When β-GaN is calculated with HSE06@PBE, the theoretical band gap Eg is 3.0 eV. As measured, it has a band gap of 3.23 eV (β, 300 K, direct).